{"formula": "Gd-doped polar orthorhombic ZrO2 (Pca2₁) with Gd on 6.25% of cation sites and charge-compensating vacancies on 1.56% of O sites", "case": "(111) epitaxial film, -2% biaxial strain, alloy modeled by one Zr30Gd2O63 SQS", "xc": "HSE06 on r²SCAN+rVV10 geometries", "remark": "not checked against measurements; the polar phase is strongly distorted; 4f levels left out", "calculated electronic band gap (counting any defect levels) [eV]": 5.35}
{"formula": "initially bare amorphous InGaZnO4, after replacing 7.7 O per nm² by 2 F each", "case": "removal of one surface atom as GaF3(g), 1.16 nm² cell", "xc": "r²SCAN+rVV10", "remark": "not checked against measurements; a rebuilt layer, which a real surface needn't reach; an upper bound; one patch of a glass that a learned potential made", "energy cost of removal at the easiest site found, with any ligands abstracted from the surface [eV]": 3.79}
{"formula": "a 6-atom Mo cluster on α-cristobalite SiO2(101) with 4.9 single silanols per nm²", "xc": "r²SCAN+rVV10", "remark": "this method missed its lab check; reactions weren't searched for, so a lower one may exist", "energy of the surface-bond-breaking configuration relative to the lowest-energy intact configuration [eV]": -2.19}
{"formula": "cobalt disilicide", "sg": "Fm-3m", "case": "substrate-free layer, 0.38 nm thick, parallel to the (110) plane, d = 2 ML, current parallel to [1-10], T = 300 K", "xc": "r2SCAN", "remark": "not checked against measurements", "ballistic electrical conductance per unit width with a rigid -0.2 eV shift of the Fermi level [G₀/nm]": 4.91, "ballistic electrical conductance per unit width with a rigid -0.1 eV shift of the Fermi level [G₀/nm]": 4.45, "ballistic electrical conductance per unit width with a rigid +0.1 eV shift of the Fermi level [G₀/nm]": 3.67, "ballistic electrical conductance per unit width with a rigid +0.2 eV shift of the Fermi level [G₀/nm]": 3.28}
{"formula": "MoO2Br2(ads) → MoO2Br(ads) + Br(ads) on Mo(110) at a Zn precoverage of 14.3 nm⁻²", "case": "simulation cell of 1.12 nm² in the surface plane", "xc": "RPBE//rev-vdW-DF2", "remark": "the barrier may be far too high, as the path may not begin at the reactant's lowest pose; DFT didn't follow the whole path", "forward barrier E_a,fwd, referenced to the adsorbed reactant [eV]": 0.26, "E_TS − E(gas-phase reactant) [eV]": 0.34}
{"formula": "bare W(110) surface", "case": "dichlorobis(cyclopentadienyl)hafnium adsorbed on a full inhibitor layer of (dimethylamino)trimethylsilane (bound by SiMe3(NMe2) → SiC5H14N* + ½ H2; 2.0 per nm²), 1.48 nm² surface unit cell, gas-phase pressure of 10 Pa", "xc": "transition-state theory on rev-vdW-DF2//r²SCAN+rVV10", "remark": "not checked against measurements; with estimated vibrations", "lg θ_eq for molecular adsorption at 250 °C, with no reactions considered": -9.8}
{"formula": "interstitial O near a-SiO2 on a-InGaZnO4, model 2", "case": "at a depth of 1.1 Å in amorphous InGaZnO4 from interface 2, first shell of 2 In + 1 Zn for defect charge +2 and 2 In + 1 Zn for -2", "xc": "HSE06", "remark": "one site in one model; the glass itself may hold the carrier; the defect moves or rebonds away from this site; not converged with the cell's size; this method missed its lab check; includes rebonding", "ΔQ between the relaxed geometries of charge states 0 and -2 [amu^½ Å]": 17.4}
{"formula": "pristine anatase TiO2(101)", "case": "reaction Ti* + Hhfac(g) → Ti(hfac)* + H* (on O) at a top Ti atom (originally bonded to 5 O), lateral cell area of 1.55 nm²", "xc": "rev-vdW-DF2//r²SCAN+rVV10", "remark": "not checked against measurements", "reaction energy for uptake of the ligand [eV]": -1.14}